Simulation summary

## ordered CuGa1.5Al1.5Te0.5S4.5 (P1)
the study of doping limits (r2SCAN, against HSE06's band edges) results
n-type pinning energy below the CBM: 1.16 eV
Fermi-level limit for hole doping, measured upward from the top of the valence band: 0.89 eV
min(n-type doping limit below CBM, p-type doping limit above VBM): 0.89 eV

## Cd3BeTe4 (P-43m)
the study of doping limits (r2SCAN+rVV10, against HSE06's band edges) results
n-type pinning energy below the CBM: 0.39 eV
Fermi-level limit for hole doping, measured upward from the top of the valence band: -0.40 eV

## KGaO2 (I-42d)
the study of doping limits (r2SCAN, against HSE06's band edges) results
n-type pinning energy below the CBM: -0.22 eV

## ordered Sn0.1Ge0.9 (P-1)
the study of doping limits (r2SCAN+rVV10, against HSE06's band edges) results
n-type pinning energy below the CBM: -0.43 eV
Fermi-level limit for hole doping, measured upward from the top of the valence band: -1.57 eV

## Bi4Al5Ir3O18 (P2)
the study of doping limits (r2SCAN, against HSE06's band edges) results
n-type pinning energy below the CBM: 1.50 eV

## Ba2OTe (P4/nmm)
the study of doping limits (r2SCAN+rVV10, against HSE06's band edges) results
n-type pinning energy below the CBM: -1.08 eV
Fermi-level limit for hole doping, measured upward from the top of the valence band: 0.26 eV

## SnGeSeS (Pmc21)
the study of doping limits (r2SCAN+rVV10, against HSE06's band edges) results
n-type pinning energy below the CBM: 0.32 eV

## CdIn2GeAs4 (I-42m)
the study of doping limits (r2SCAN+rVV10, against HSE06's band edges) results
n-type pinning energy below the CBM: -0.29 eV
Fermi-level limit for hole doping, measured upward from the top of the valence band: 0.13 eV

## Cs3Na2CuAs2 (P6_3/mmc)
the study of doping limits (r2SCAN+rVV10, against HSE06's band edges) results
n-type pinning energy below the CBM: -0.05 eV
Fermi-level limit for hole doping, measured upward from the top of the valence band: -0.17 eV

## ordered CsMg4Sb0.375As2.625 (P4mm)
the study of doping limits (r2SCAN, against HSE06's band edges) results
n-type pinning energy below the CBM: -0.38 eV
Fermi-level limit for hole doping, measured upward from the top of the valence band: -0.07 eV

## Ga2TiS4 (P3m1)
the study of doping limits (r2SCAN+rVV10, against HSE06's band edges) results
n-type pinning energy below the CBM: -0.33 eV

## B20 RuGe (P213)
the study of doping limits (r2SCAN, against HSE06's band edges) results
n-type pinning energy below the CBM: 0.01 eV
Fermi-level limit for hole doping, measured upward from the top of the valence band: -1.23 eV

## Rb6PbBr8 (R-3)
the study of doping limits (r2SCAN+rVV10, against HSE06's band edges) results
n-type pinning energy below the CBM: 2.18 eV
Fermi-level limit for hole doping, measured upward from the top of the valence band: 0.45 eV

## CdInBr3 (Pnma)
the study of doping limits (r2SCAN+rVV10, against HSE06's band edges) results
n-type pinning energy below the CBM: 0.29 eV

## Ba6Ti5OS15 (C2221)
the study of doping limits (r2SCAN, against HSE06's band edges) results
n-type pinning energy below the CBM: -0.63 eV
Fermi-level limit for hole doping, measured upward from the top of the valence band: 0.57 eV

## ordered Ga0.75Al0.25N (Cm)
the study of doping limits (r2SCAN, against HSE06's band edges) results
n-type pinning energy below the CBM: -0.84 eV
Fermi-level limit for hole doping, measured upward from the top of the valence band: 0.30 eV

## Cu2HgSnTe2S2 (C2)
the study of doping limits (r2SCAN+rVV10, against HSE06's band edges) results
n-type pinning energy below the CBM: 0.21 eV
Fermi-level limit for hole doping, measured upward from the top of the valence band: -0.02 eV

## ordered In0.75Ga0.25N (Pmn2_1)
the study of doping limits (r2SCAN, against HSE06's band edges) results
n-type pinning energy below the CBM: -2.36 eV
Fermi-level limit for hole doping, measured upward from the top of the valence band: 0.13 eV

## InO (I4/mmm)
the study of doping limits (r2SCAN, against HSE06's band edges) results
n-type pinning energy below the CBM: -1.48 eV
Fermi-level limit for hole doping, measured upward from the top of the valence band: 0.67 eV